Calculated properties

At the DFT (r2SCAN) level, SnZnGe2O6 (space group R3, No. 146) (R3 configuration, 29% heteroatomic pairs) (remark: doubtful) shows an E − E(R3 order, 100% unlike pairs) of -36.19 meV atom⁻¹.
At the HSE06+BSE level, Li3TaO4 (space group Pmn21) shows an Eb^exc of the direct-exciton ground state of 1.713 eV, a photon energy of the first optically allowed exciton resonance of 5.655 eV and a real part of the complex refractive index at 589 nm with excitonic effects of 1.836.
At the DFT-PBEsol level, scheelite-type CaWO4 (remark: doubtful) shows a directionally averaged hole effective mass (harmonic mean) of 2.079 m_e.
At the DFT-PBEsol level, Mg2AlSi2 (space group Immm, No. 71) shows an enthalpy of formation of -0.02 eV/atom.